compound	symmetry	case	theory	remark	result
TiNbCN	R3m	+3.38% shear strain between [1-100] and [0001]	RPBE	-	density of states within about 0.2 eV of the Fermi energy 0.355 states/eV per atom
hexagonal EuAg₅	No. 191	-1% biaxial strain in the (0001) plane	PBE	doubtful	density of states within about 0.2 eV of the Fermi energy 0.872 states/eV per atom; electron spin polarization in an energy window around E_F 56.55 %
monoclinic Ni₂AuCuSn₄	No. 10	-	WC	-	density of states within about 0.2 eV of the Fermi energy 0.440 states/eV per atom
tetragonal Pb₂Al	No. 139	-	PBE	-	density of states within about 0.2 eV of the Fermi energy 0.595 states/eV per atom
orthorhombic BaNiSTe	No. 25	at 1 GPa	PBE	doubtful: the average over energy may be far from the value at the Fermi level itself, and can even change the other way	density of states within about 0.2 eV of the Fermi energy 0.587 states/eV per atom
BaNi2P2	I4/mmm	+2% biaxial strain in the (001) plane, other dimensions held	LDA	-	density of states within about 0.2 eV of the Fermi energy 0.735 states/eV per atom
rocksalt titanium carbide	No. 225	-	PBE	-	density of states within about 0.2 eV of the Fermi energy 0.151 states/eV per atom; average Fermi velocity 5.676 10⁵ m/s
orthorhombic Cr₃GaB₄	No. 47	+3.6% biaxial strain in the (001) plane	revTPSS	-	density of states within about 0.2 eV of the Fermi energy 0.573 states/eV per atom; E(ε) − E(0) 35.58 meV/atom; avg. in-plane stress (+ = tension) 17.66 GPa
Be2Si	Fm-3m	+0.5% biaxial strain in the (001) plane	RPBE+D3	-	density of states within about 0.2 eV of the Fermi energy 0.137 states/eV per atom; E(ε) − E(0) 0.190 meV/atom; avg. in-plane stress (+ = tension) 0.536 GPa
hexagonal ScNbS₄	No. 187	-	PBE+D3(BJ)	-	density of states within about 0.2 eV of the Fermi energy 0.622 states/eV per atom
rhombohedral CuZnSe₂	No. 160	+1% biaxial strain in the (0001) plane	r2SCAN	-	density of states within about 0.2 eV of the Fermi energy 0.499 states/eV per atom; average Fermi velocity 4.435 10⁵ m/s; E(ε) − E(0) 1.628 meV/atom; avg. in-plane stress (+ = tension) 1.238 GPa
cubic LiPtAgGa	No. 216	-	PBEsol	-	density of states within about 0.2 eV of the Fermi energy 0.322 states/eV per atom; average Fermi velocity 10.04 10⁵ m/s
RuNiCu3	I4mm	-1.6% biaxial strain in the (110) plane	LDA	-	density of states within about 0.2 eV of the Fermi energy 0.981 states/eV per atom
trigonal GeSi₄C₄Sn	No. 156	at 6 GPa	LDA	-	density of states within about 0.2 eV of the Fermi energy 0.194 states/eV per atom
rock-salt ZnTe	Fm-3m	-	LDA	-	density of states within about 0.2 eV of the Fermi energy 0.488 states/eV per atom; average Fermi velocity 6.913 10⁵ m/s
hexagonal Nb₃Co₃Ge₂Si	No. 189	-	PBEsol	-	density of states within about 0.2 eV of the Fermi energy 0.771 states/eV per atom; electron spin polarization in an energy window around E_F 0.29 %; highest spin magnetic moment among all atomic sites 0.413 μB